Computed values

compound & system & method & result \\
\hline
gaseous NbF4(NEtMe)⁻ & doublet, anion of: (ethylmethylamido)tetrafluoroniobium & ωB97X-D3(BJ) & net Hirshfeld charge on the Nb atom 0.77 e; least positive fluorine partial atomic charge (Hirshfeld) -0.38 e; maximum F partial atomic charge (Hirshfeld) -0.34 e; Hirshfeld charge of the ethylmethylamido group -0.33 e; Hirshfeld atomic spin population of niobium 0.82; minimum Hirshfeld spin population on any F atom 0.01 \\
gaseous NbCl5(py)⁻ & doublet, anion of: pentachloro(pyridine)niobium & ωB97X-D3(BJ) & net Hirshfeld charge on the Nb atom 0.56 e; least positive chlorine partial atomic charge (Hirshfeld) -0.36 e; maximum Cl partial atomic charge (Hirshfeld) -0.29 e; Hirshfeld population charge on the pyridine ligand 0.05 e; Hirshfeld atomic spin population of niobium 0.80; minimum Hirshfeld spin population on any Cl atom 0.00 \\